| Compound | Symmetry | Functional | Remark | Enthalpy of mixing ΔH_mix from the Pmn21 end members SnSiO₄ and SnGeO₄ [meV/atom] |
|---|---|---|---|---|
| Sn2SiGeO8 | Pm | HSE06 hybrid DFT | doubtful: it includes the strain energy of another functional's geometry | 3.455 |